formula  system  theory  remark  ΔE_diss(0 K) [eV]
the gas-phase dissociation GeEt2 → GeEt + C2H5  -  ωB97M-V//ωB97X-D3(BJ)  not checked against measurements  2.54
the gas-phase dissociation BH(AsH3) → BH + AsH3  -  r²SCAN-D4//ωB97X-D3(BJ)  not checked against measurements; a ground state's spin is unsure; a species has a lower, rearranged form; the neutral has a lower form  1.04
reaction C2F5Br(g) → CF3CFBr(g) + F(g)  parent molecule: bromopentafluoroethane  PBE0-D3(BJ)//ωB97X-D3(BJ)  not checked against measurements  4.77
gas-phase dissociation SiF3(OMe) → SiF3 + OCH3  -  r²SCAN-D4//ωB97X-D3(BJ)  not checked against measurements  5.04
reaction InF(OH)(g) → In(OH)(g) + F(g)  -  r²SCAN-D4//ωB97X-D3(BJ)  not checked against measurements  3.06
reaction GaH2F(g) → GaH2(g) + F(g)  -  PBE0-D3(BJ)//ωB97X-D3(BJ)  not checked against measurements  5.51
the gas-phase dissociation 4-CF3C6H4NH2 → C7H4F3 (SMILES FC(F)(F)c1cc[c]cc1) + NH2  parent molecule: 4-(trifluoromethyl)aniline  ωB97M-V//ωB97X-D3(BJ)  not checked against measurements  4.59
the gas-phase dissociation MoCpCl(CO) → MoCpCl + CO  -  PBE0-D3(BJ)//ωB97X-D3(BJ)  not checked against measurements  1.56
reaction IrOI(g) → IrI(g) + O(g)  -  r²SCAN-D4//ωB97X-D3(BJ)  not checked against measurements; a ground state's spin is unsure  5.28
the gas-phase dissociation SeCl(NCO) → SeCl + NCO  -  r²SCAN-D4//ωB97X-D3(BJ)  not checked against measurements  2.41
reaction TiH2F(g) → TiHF(g) + H(g)  -  ωB97M-V//ωB97X-D3(BJ)  not checked against measurements; an electronic state is unsure  2.68
gas-phase dissociation GaF3(NCMe) → GaF2(NCMe) + F  NCMe: acetonitrile  r²SCAN-D4//ωB97X-D3(BJ)  not checked against measurements  5.55
reaction SiH2(NCO)(g) → SiH2(g) + NCO(g)  -  r²SCAN-D4//ωB97X-D3(BJ)  not checked against measurements  4.25
Zn(OAc)(g) dissociating to Zn(g) and OAc(g)  -  r²SCAN-D4//ωB97X-D3(BJ)  not checked against measurements  1.97
gas-phase dissociation MoCl3(PMe3) → MoCl2(PMe3) + Cl  -  ωB97M-V//ωB97X-D3(BJ)  not checked against measurements; a ground state's spin is unsure  3.60
reaction SiFBr3(g) → SiBr3(g) + F(g)  -  ωB97M-V//ωB97X-D3(BJ)  not checked against measurements  6.43
reaction ZrOBr2(g) → ZrOBr(g) + Br(g)  -  B2GP-PLYP-D3(BJ)//ωB97X-D3(BJ)  not checked against measurements  4.47
gas-phase dissociation Pt(CO)2(CNMe) → Pt(CO)(CNMe) + CO  CNMe: methyl isocyanide  PBE0-D3(BJ)//ωB97X-D3(BJ)  not checked against measurements  0.99
gas-phase dissociation SnCp(OH) → SnCp + OH  -  PBE0-D3(BJ)//ωB97X-D3(BJ)  not checked against measurements  3.90
gas-phase dissociation In(iPr)2 → In(iPr) + iPr  -  PBE0-D3(BJ)//ωB97X-D3(BJ)  not checked against measurements  0.74
gas-phase dissociation GeMe2(NMe2) → GeMe(NMe2) + CH3  -  B2GP-PLYP-D3(BJ)//ωB97X-D3(BJ)  not checked against measurements  1.42
gas-phase dissociation MoCpMe(CO)3 → MoCp(CO)3 + CH3  -  PBE0-D3(BJ)//ωB97X-D3(BJ)  not checked against measurements  1.86
gas-phase dissociation Re(O)Me → ReO + CH3  -  B2GP-PLYP-D3(BJ)//ωB97X-D3(BJ)  not checked against measurements; a ground state's spin is unsure; lacks the spin-orbit correction  3.22
gas-phase dissociation CuCp(PF3) → Cu(PF3) + Cp  -  ωB97M-V//ωB97X-D3(BJ)  not checked against measurements  3.85
gas-phase dissociation W(NtBu)2 → W(NtBu) + NtBu  -  ωB97M-V//ωB97X-D3(BJ)  not checked against measurements; spin-contaminated  5.20
the gas-phase dissociation SeCl(OiPr) → Se(OiPr) + Cl  -  r²SCAN-D4//ωB97X-D3(BJ)  not checked against measurements  2.68
the gas-phase dissociation SiI → Si + I  -  ωB97M-V//ωB97X-D3(BJ)  not checked against measurements  2.99
gas-phase dissociation EtCpH → EtCp + H  parent molecule: 1-ethylcyclopentadiene  PBE0-D3(BJ)//ωB97X-D3(BJ)  not checked against measurements  3.27
gas-phase dissociation WF6(SMe2) → WF6 + Me2S  -  PBE0-D3(BJ)//ωB97X-D3(BJ)  not checked against measurements  0.18
the gas-phase dissociation SiPh → Si + Ph  -  PBE0-D3(BJ)//ωB97X-D3(BJ)  not checked against measurements  3.53
homolytic cleavage of the As–O bond in gaseous AsO  -  PBE0-D3(BJ)//ωB97X-D3(BJ)  not checked against measurements  4.73
homolytic cleavage of the Mg–S bond in gaseous MgS  -  ωB97M-V//ωB97X-D3(BJ)  not checked against measurements  1.96